DFT results

With PBEsol on HSE06 geometries, we obtain for F on N's site next to Mn on Ga's site in wurtzite GaN in P63mc (charge +2, spin 2, about Cs symmetry, nucleus: Mn with 3 N at 1.90 to 1.92 Å and 1 F at 2.29 Å, part of the defect and with the most spin) a spin-up minus spin-down electron count in the atom's Voronoi cell of 3.603 electrons. Calculations on a Ta dopant on a Hf site next to a La dopant on a Hf site in baddeleyite-type hafnium(IV) oxide (charge +1, spin 1/2, about C1 symmetry, nucleus: Hf with 7 O at 2.02 to 2.49 Å, 2.04 Å from the atom with the most spin) with r²SCAN on HSE06 geometries yield a spin-up minus spin-down electron count in the atom's Voronoi cell of -0.012 electrons. Calculations on F on O's site next to W on Hf's site in HfZrO4 in Pc (polar orthorhombic phase, Hf and Zr in alternate (001) planes, charge +1, spin 1, on the O site with 2 Hf and 1 Zr at a mean 2.11 Å, about C1 symmetry, nucleus: Hf with 7 O at 2.05 to 2.26 Å, 3.48 Å from the atom with the most spin) with r²SCAN on HSE06 geometries yield a spin-up minus spin-down electron count in the atom's Voronoi cell of 0.005 electrons. With DD-PBE0 on HSE06 geometries, we obtain for a Sc dopant on a Hf site in hafnon (hafnium(IV) silicate) (charge +1, spin 1, about C1 symmetry, nucleus: Si with 4 O at 1.60 to 1.71 Å, 1.71 Å from the atom with the most spin) (remark: a lower, rearranged state exists) a spin-up minus spin-down electron count in the atom's Voronoi cell of -0.012 electrons. With HSE06, we obtain for In on Sn's site next to Nb on Sn's site in rutile SnO2 in P42/mnm (charge +1, spin 1/2, about Cs symmetry, nucleus: Sn with 6 O at 2.05 to 2.08 Å, 4.77 Å from the atom with the most spin, mean of 2 alike) a spin-up minus spin-down electron count in the atom's Voronoi cell of 0.000 electrons and an atomic d spin population ρ$_{d}$ (PAW sphere) of 0.001 electrons. With HSE06, we obtain for Nb on C's site in C in Fd-3m (charge 0, spin 1/2, about D2d symmetry, nucleus: Nb with 12 C at 1.89 to 2.59 Å, part of the defect and with the most spin) a spin-up minus spin-down electron count in the atom's Voronoi cell of 0.674 electrons, a N$_{s}$↑ − N$_{s}$↓ in the atom's PAW sphere of 0.008 electrons, a p-projected spin magnetization within the atom's PAW sphere of 0.002 electrons and an atomic d spin population ρ$_{d}$ (PAW sphere) of 0.714 electrons. With r²SCAN on HSE06 geometries, we obtain for an As dopant on an In site in indium monophosphide (InP) (charge +1, spin 1/2, about Td symmetry, nucleus: In with 4 P at 2.55 to 2.56 Å, 4.93 Å from the atom with the most spin, mean of 6 alike) a spin-up minus spin-down electron count in the atom's Voronoi cell of 0.000 electrons. Calculations on a Ru dopant on a Si site in 3C-carborundum in F$\bar{4}$3m, cubic (3C polytype, charge +1, spin 1/2, about D2d symmetry, nucleus: Si with 4 C at 1.88 to 1.89 Å, 6.17 Å from the atom with the most spin, mean of 4 alike) with DD-PBE0 on HSE06 geometries yield a spin-up minus spin-down electron count in the atom's Voronoi cell of 0.002 electrons. Calculations on a missing O atom next to a N dopant on an O site in bixbyite yttrium sesquioxide (charge 0, spin 1/2, about C1 symmetry, nucleus: Y with 4 O at 2.20 to 2.34 Å and 1 N at 2.25 Å, 4.25 Å from the atom with the most spin) with DD-PBE0 on HSE06 geometries yield a spin-up minus spin-down electron count in the atom's Voronoi cell of 0.165 electrons. Calculations on N on O's site next to interstitial H in hexagonal La2O3 in P-3m1 (charge +1, spin 1/2, on the O site with 6 La at a mean 2.73 Å, about C1 symmetry, nucleus: La with 6 O at 2.30 to 2.78 Å and 1 N at 2.78 Å, 2.78 Å from the atom with the most spin) with DD-PBE0 on HSE06 geometries (remark: this charge is never the stable one) yield a spin-up minus spin-down electron count in the atom's Voronoi cell of 0.012 electrons. With DD-PBE0 on HSE06 geometries, we obtain for a W dopant on a Ga site in indium gallium zinc oxide (InGaZnO$_{4}$) in P2/m, monoclinic (Ga and Zn ordered in rows, charge +1, spin 1, about Cs symmetry, nucleus: Ga with 5 O at 1.86 to 2.17 Å, 3.36 Å from the atom with the most spin, mean of 2 alike) a spin-up minus spin-down electron count in the atom's Voronoi cell of 0.003 electrons. Calculations on substitutional S next to substitutional Ga in germanium (Ge) (at the measured lattice, charge 0, spin 1/2, about C3v symmetry, nucleus: Ga with 3 Ge at 2.43 Å and 1 S at 2.52 Å, part of the defect, 4.03 Å from the atom with the most spin) with HSE06 (remark: the cell is far too small for this state; sensitive to the k-mesh) yield a spin-up minus spin-down electron count in the atom's Voronoi cell of 0.014 electrons, a N$_{s}$↑ − N$_{s}$↓ in the atom's PAW sphere of 0.001 electrons and a p-projected spin magnetization within the atom's PAW sphere of 0.007 electrons. Calculations on Re on Si's site in alpha-quartz SiO2 in P3221 (charge +1, spin 1, about C2 symmetry, nucleus: Si with 4 O at 1.59 to 1.66 Å, 3.24 Å from the atom with the most spin, mean of 2 alike) with r²SCAN on HSE06 geometries yield a spin-up minus spin-down electron count in the atom's Voronoi cell of 0.008 electrons. With DD-PBE0 on HSE06 geometries, we obtain for a Pd dopant on a Mg site in magnesium monoxide (MgO) (charge 0, spin 1, about Oh symmetry, nucleus: Pd with 6 O at 2.20 Å, part of the defect and with the most spin) a spin-up minus spin-down electron count in the atom's Voronoi cell of 1.406 electrons. With DD-PBE0 on HSE06 geometries, we obtain for a Ga dopant on a Zr site next to a Cl dopant on an O site in monoclinic zirconium(IV) oxide in P2$_{1}$/c, monoclinic (charge -1, spin 1/2, on the O site with 3 Zr at a mean 2.09 Å, about C1 symmetry, nucleus: Zr with 7 O at 2.05 to 2.30 Å, 3.29 Å from the atom with the most spin) (remark: this charge is never the stable one) a spin-up minus spin-down electron count in the atom's Voronoi cell of 0.041 electrons. Calculations on an Y dopant on a Ti site next to an Al dopant on a Ti site in anatase (titanium(IV) oxide) (charge -1, spin 1/2, about Cs symmetry, nucleus: O with 3 Ti at 1.92 to 2.00 Å, 2.69 Å from the atom with the most spin, mean of 2 alike) with r²SCAN on HSE06 geometries (remark: this charge is never the stable one) yield a spin-up minus spin-down electron count in the atom's Voronoi cell of 0.042 electrons. Calculations on Pt on Si's site next to interstitial Li in diamond cubic Si in Fd-3m (charge -1, spin 1, about Cs symmetry, nucleus: Si with 1 Pt at 2.35 Å, 3 Si at 2.35 to 2.40 Å and 1 Li at 2.69 Å, 2.35 Å from the atom with the most spin, mean of 2 alike) with DD-PBE0 on HSE06 geometries (remark: the ground state is unsure; sensitive to the k-mesh) yield a spin-up minus spin-down electron count in the atom's Voronoi cell of 0.189 electrons. With r²SCAN on HSE06 geometries, we obtain for a Cr dopant on a Si site in zinc-blende Si$_{0.5}$Ge$_{0.5}$ in F$\bar{4}$3m, cubic (an ordered alloy, charge -1, spin 3/2, about C3v symmetry, nucleus: Si with 4 Ge at 2.40 to 2.41 Å, 3.91 Å from the atom with the most spin, mean of 6 alike) (remark: may be spin-contaminated) a spin-up minus spin-down electron count in the atom's Voronoi cell of -0.008 electrons. With HSE06, we obtain for Y on Al's site next to Zr on Al's site in wurtzite AlN in P63mc (charge -1, spin 1, about Cs symmetry, nucleus: Zr with 5 N at 2.10 to 2.79 Å, part of the defect and with the most spin) (remark: sensitive to the k-mesh) a spin-up minus spin-down electron count in the atom's Voronoi cell of 0.909 electrons, a N$_{s}$↑ − N$_{s}$↓ in the atom's PAW sphere of 0.061 electrons, an atomic d spin population ρ$_{d}$ (PAW sphere) of 0.570 electrons and a f-orbital spin population in the atom's PAW sphere of 0.002 electrons. Calculations on N on the O site next to a C dopant on a N site in sinoite (disilicon dinitride oxide) (charge -1, spin 1/2, about C1 symmetry, nucleus: Si with 3 N at 1.62 to 1.76 Å and 1 C at 1.82 Å, 1.82 Å from the atom with the most spin) with PBEsol on HSE06 geometries yield a spin-up minus spin-down electron count in the atom's Voronoi cell of 0.001 electrons. With r²SCAN on HSE06 geometries, we obtain for a Mg dopant on an Al site next to a Mg dopant on an Al site in corundum (aluminum(III) oxide) (charge -1, spin 1/2, about C1 symmetry, nucleus: O with 4 Al at 1.87 to 2.02 Å, 2.51 Å from the atom with the most spin) a spin-up minus spin-down electron count in the atom's Voronoi cell of 0.135 electrons. Calculations on an Ir dopant on a Ga site in gallium monoarsenide (GaAs) (charge 0, spin 1, about Cs symmetry, nucleus: Ga with 4 As at 2.45 Å, 4.05 Å from the atom with the most spin, mean of 2 alike) with PBEsol on HSE06 geometries (remark: the ground state is unsure) yield a spin-up minus spin-down electron count in the atom's Voronoi cell of 0.030 electrons. Calculations on a vacancy of O next to a vacancy of Si in ZrSiO4 in I41/amd (charge -1, spin 1/2, about C1 symmetry, nucleus: Si with 4 O at 1.62 to 1.63 Å, 5.49 Å from the atom with the most spin) with DD-PBE0 on HSE06 geometries (remark: this charge is never the stable one) yield a spin-up minus spin-down electron count in the atom's Voronoi cell of 0.000 electrons. With PBEsol on HSE06 geometries, we obtain for an Os dopant on a Ga site in gallium monophosphide (GaP) (charge 0, spin 1/2, about C3v symmetry, nucleus: Ga with 4 P at 2.36 to 2.40 Å, 3.82 Å from the atom with the most spin, mean of 6 alike) a spin-up minus spin-down electron count in the atom's Voronoi cell of 0.005 electrons.